| compound | space group | theory | result | experiment |
|---|---|---|---|---|
| Co3Mn8Nb | P3m1, no. 156 | PBEsol | density ρ 8.806 g/cm³; mean NN distance 2.333 angstrom; lattice parameter a 4.559 angstrom; unit-cell edge length c 7.431 angstrom; mean distance between the cobalt site and the 16 closest atoms 2.687 angstrom | - |
| CuCaTe2 | P4/mmm, no. 123 | r2SCAN | density ρ 5.435 g/cm³; mean NN distance 3.011 angstrom; lattice parameter a 4.266 angstrom; unit-cell edge length c 6.022 angstrom; mean distance between the copper site and the 6 closest atoms 3.015 angstrom | - |
| NaBaSeF | P4/nmm, no. 129 | PBEsol | density ρ 4.550 g/cm³; mean NN distance 2.749 angstrom; lattice parameter a 4.389 angstrom; unit-cell edge length c 9.787 angstrom; mean distance between the sodium site and the 8 closest atoms 2.988 angstrom | - |
| CsAsCl6 | F-43m, no. 216 | HSE06 | density ρ 2.389 g/cm³; mean NN distance 2.440 angstrom; lattice parameter a 10.54 angstrom; mean distance between the arsenic site and the 6 closest atoms 2.254 angstrom | - |
| Cd2WVN4 | P-6m2 | r2SCAN | density ρ 9.612 g/cm³; mean NN distance 2.172 angstrom; lattice parameter a 2.964 angstrom; unit-cell edge length c 11.71 angstrom; mean distance between the vanadium site and the 6 closest atoms 2.069 angstrom | - |
| Cu3V2Ti2 | P3m1, no. 156 | r2SCAN | density ρ 6.871 g/cm³; mean NN distance 2.418 angstrom; lattice parameter a 4.788 angstrom; unit-cell edge length c 4.727 angstrom; average distance from the V site to its first coordination shell 2.803 angstrom | - |
| Mn3Si | Pm-3n, no. 223 | PBEsol | density ρ 7.468 g/cm³; mean NN distance 2.270 angstrom; lattice parameter a 4.410 angstrom; mean distance between the manganese site and the 14 closest atoms 2.563 angstrom | Mn3Si (β): density 6.6 g/cm³ (high-temperature form) |
| Sn6AuCu | R-3, no. 148 | r2SCAN | density ρ 8.259 g/cm³; mean NN distance 2.664 angstrom; lattice parameter a 6.576 angstrom; unit-cell edge length c 15.67 angstrom; mean distance between the copper site and the 6 closest atoms 2.644 angstrom | - |
| Li3KH4Se4 | P2, no. 3 | HSE06 | density ρ 2.452 g/cm³; mean NN distance 1.892 angstrom; lattice parameter a 6.318 angstrom; lattice constant b 5.946 angstrom; unit-cell edge length c 6.991 angstrom; cell angle beta (conventional cell) 101.7 ° | - |
| SnGeS3 | P-31m, no. 162 | r2SCAN+rVV10 | density ρ 4.161 g/cm³; mean NN distance 2.330 angstrom; lattice parameter a 6.387 angstrom; unit-cell edge length c 6.494 angstrom; average distance from the S site to its first coordination shell 2.220 angstrom | SnGeS3 (monoclinic, P21/c): density 3.879 g/cm³ (calculated from X-ray cell) |
| CTi2 | P-3m1, no. 164 | r2SCAN | density ρ 4.491 g/cm³; mean NN distance 2.113 angstrom; lattice parameter a 3.059 angstrom; unit-cell edge length c 4.915 angstrom; mean distance between the titanium site and the 3 closest atoms 2.113 angstrom | - |
| BiSc7O4Te8 | I4mm, no. 107 | r2SCAN | density ρ 5.643 g/cm³; mean NN distance 2.528 angstrom; lattice parameter a 5.619 angstrom; unit-cell edge length c 29.99 angstrom; average distance from the Te site to its first coordination shell 2.910 angstrom | - |
| Ca2Lu2O5 | P4/mmm | HSE06 | density ρ 6.149 g/cm³; mean NN distance 2.246 angstrom; lattice parameter a 4.181 angstrom; unit-cell edge length c 7.881 angstrom; average distance from the Ca site to its first coordination shell 2.906 angstrom | - |
| RnF3 | P21/c | r2SCAN+D3(BJ) | density ρ 6.107 g/cm³; mean NN distance 2.061 angstrom; lattice parameter a 6.535 angstrom; lattice constant b 7.348 angstrom; unit-cell edge length c 6.330 angstrom; cell angle beta (conventional cell) 93.31 ° | - |
| Au2Ca | P6/mmm, no. 191 | r2SCAN | density ρ 10.63 g/cm³; mean NN distance 2.889 angstrom; lattice parameter a 4.700 angstrom; unit-cell edge length c 3.545 angstrom; mean distance between the calcium site and the 12 closest atoms 3.241 angstrom | - |
| Ca2CoPdZn | Imm2 | PBEsol | density ρ 5.329 g/cm³; mean NN distance 2.647 angstrom; lattice parameter a 4.136 angstrom; lattice constant b 8.648 angstrom; unit-cell edge length c 5.417 angstrom; mean distance between the cobalt site and the 10 closest atoms 2.818 angstrom | - |